First-principles data

r2SCAN+D3(BJ)-ATM gives the O4PdSr2 (0 1 0) surface (space group Pbam) (4.9 Å thick layer) an IP of 3.70 eV.
HSE06 hybrid DFT gives a sheet of CrGaSe3 (space group Cmc21) (1 layer) (remark: doubtful: the run may have ended in a false, metastable or unconverged electronic or spin state) an IP of 6.12 eV.
r2SCAN meta-GGA gives the CaClFeO2 (1 0 0) surface (space group C2/m) (18.7 Å thick layer) (remark: not the ground state) an IP of 5.48 eV.
r2SCAN meta-GGA predicts that the Cl6ReTl2 (1 1 1) surface (space group Fm-3m) (16.9 Å thick layer) (remark: not the ground state) has an IP of 6.18 eV.
HSE06 hybrid DFT gives the Pb2SeTe (0 1 0) surface (space group Pmn21) (12.6 Å thick layer) (remark: doubtful: the cell's symmetry or starting geometry may have kept it from a lower structure) an IP of 4.69 eV.
HSE06 hybrid DFT predicts that the (010) surface of Cd3SSeTe (space group Cc) (3.8 Å film) has an IP of 6.08 eV.
OFR2 gives the (10-10) surface of Na2ThF6 (space group P321) (10.4 Å film) an IP of 7.74 eV.
HSE06+D3 gives a sheet of Sc2CF2 (space group P-3m1) (2 layers) an IP of 5.39 eV.